Calculated properties

LDA gives ordered In<sub>0.75</sub>Ga<sub>0.25</sub>Te (P3m1, no. 156) a volume per atom of 33 Å³/atom.